DFT results

At the LAK level, LaPd₂Ga₃ [P6/mmm, hexagonal] (r2SCAN structure) shows a G/A (ballistic) across (0001) of 0.408 ×10¹⁵ S/m², a G/A (ballistic) across (101̄0) of 0.623 ×10¹⁵ S/m², a G/A (ballistic) across (112̄0) of 0.643 ×10¹⁵ S/m² and a G/A (ballistic) across (101̄1) of 0.584 ×10¹⁵ S/m².
At the DFT-HSE06 level, TiAs [P63/mmc] (r2SCAN structure) shows a G/A (ballistic) across (0001) of 0.243 ×10¹⁵ S/m², a G/A (ballistic) across (101̄0) of 0.306 ×10¹⁵ S/m², a G/A (ballistic) across (112̄0) of 0.315 ×10¹⁵ S/m² and a G/A (ballistic) across (101̄1) of 0.304 ×10¹⁵ S/m².
According to DFT-r2SCAN, HgCd₂ [I4/mmm, tetragonal] (r2SCAN structure) has a G/A (ballistic) across (001) of 0.675 ×10¹⁵ S/m², a G/A (ballistic) across (100) of 0.660 ×10¹⁵ S/m², a G/A (ballistic) across (110) of 0.671 ×10¹⁵ S/m², a G/A (ballistic) across (101) of 0.687 ×10¹⁵ S/m² and a G/A (ballistic) across (111) of 0.688 ×10¹⁵ S/m².
At the DFT-r2SCAN level, Pt₂ZrIn [Fm3̄m, cubic] (r2SCAN structure) (remark: the lattice has imaginary phonons at 295 K in one or more functionals) shows a G/A (ballistic) across (001) of 0.686 ×10¹⁵ S/m², a G/A (ballistic) across (110) of 0.748 ×10¹⁵ S/m² and a G/A (ballistic) across (111) of 0.804 ×10¹⁵ S/m².
At the r2SCAN + SOC level, Ni₂Ga₃ [P3̄m1, trigonal] (r2SCAN structure) shows a G/A (ballistic) across (0001) of 0.461 ×10¹⁵ S/m², a G/A (ballistic) across (101̄0) of 0.608 ×10¹⁵ S/m², a G/A (ballistic) across (112̄0) of 0.597 ×10¹⁵ S/m² and a G/A (ballistic) across (101̄1) of 0.577 ×10¹⁵ S/m².
According to DFT-HSE06, B19 MoRh (r2SCAN structure, axes b < a < c) (remark: the lattice has imaginary phonons at 295 K in one or more functionals) has a G/A (ballistic) across (001) of 0.958 ×10¹⁵ S/m², a G/A (ballistic) across (100) of 1.06 ×10¹⁵ S/m², a G/A (ballistic) across (010) of 1.28 ×10¹⁵ S/m², a G/A (ballistic) across (110) of 1.29 ×10¹⁵ S/m², a G/A (ballistic) across (101) of 1.08 ×10¹⁵ S/m² and a G/A (ballistic) across (011) of 1.25 ×10¹⁵ S/m².
According to DFT-r2SCAN, antiperovskite Sc₃SnC (r2SCAN structure) has a G/A (ballistic) across (001) of 0.408 ×10¹⁵ S/m², a G/A (ballistic) across (110) of 0.363 ×10¹⁵ S/m² and a G/A (ballistic) across (111) of 0.364 ×10¹⁵ S/m².
According to LAK, Sc₃Ni₂Si₃ [Cmcm, orthorhombic] (r2SCAN structure, axes a < b < c) has a G/A (ballistic) across (001) of 0.203 ×10¹⁵ S/m², a G/A (ballistic) across (100) of 0.298 ×10¹⁵ S/m², a G/A (ballistic) across (010) of 0.292 ×10¹⁵ S/m², a G/A (ballistic) across (110) of 0.298 ×10¹⁵ S/m², a G/A (ballistic) across (101) of 0.290 ×10¹⁵ S/m² and a G/A (ballistic) across (011) of 0.263 ×10¹⁵ S/m².
At the TASK level, C49 TiSi₂ [Cmcm, orthorhombic] (remark: not checked against measurements) shows a G/A (ballistic) across (001) of 0.380 ×10¹⁵ S/m², a G/A (ballistic) across (100) of 0.359 ×10¹⁵ S/m², a G/A (ballistic) across (010) of 0.209 ×10¹⁵ S/m², a G/A (ballistic) across (110) of 0.353 ×10¹⁵ S/m², a G/A (ballistic) across (101) of 0.379 ×10¹⁵ S/m² and a G/A (ballistic) across (011) of 0.373 ×10¹⁵ S/m².
According to DFT-r2SCAN, Y₂Zn₁₇ [R3̄m, rhombohedral] (r2SCAN structure) has a G/A (ballistic) across (0001) of 0.387 ×10¹⁵ S/m², a G/A (ballistic) across (101̄0) of 0.380 ×10¹⁵ S/m², a G/A (ballistic) across (112̄0) of 0.375 ×10¹⁵ S/m² and a G/A (ballistic) across (101̄1) of 0.387 ×10¹⁵ S/m².
At the DFT-PBEsol level, β-NbPd₃ (r2SCAN structure, axes c < a < b) shows a G/A (ballistic) across (111) of 0.424 ×10¹⁵ S/m².
According to LAK, Rb₂Hg₇ [P3̄m1, trigonal] (r2SCAN structure) has a G/A (ballistic) across (0001) of 0.234 ×10¹⁵ S/m², a G/A (ballistic) across (101̄0) of 0.226 ×10¹⁵ S/m², a G/A (ballistic) across (112̄0) of 0.230 ×10¹⁵ S/m² and a G/A (ballistic) across (101̄1) of 0.242 ×10¹⁵ S/m².